Calculations on the (110) surface of Mn2GaGe (I4mm) (7.7 Å film) with HSE03 yield a mean density of states in a window of roughly ±0.2 eV centred on EF of 0.434 states/eV per atom, a spin polarization near the Fermi level of -39.83 % and a maximum local spin moment of 4.179 μB.
With PBEsol, we obtain for zinc germanium nitride (11-20) (R3m) (9.6 Å thick layer) an ionization energy of 5.39 eV.
Calculations on Co2CrS4 (P-42m) with vdW-DF-C09 yield a mean density of states in a window of roughly ±0.4 eV centred on EF of 0.852 states/eV per atom and a maximum local spin moment of 0.002 μB.
With r2SCAN+D3(BJ)-ATM, we obtain for LaSeO3F (0 0 1) (P21/m) (20.1 Å thick layer) a surface energy per unit area of 0.67 J/m².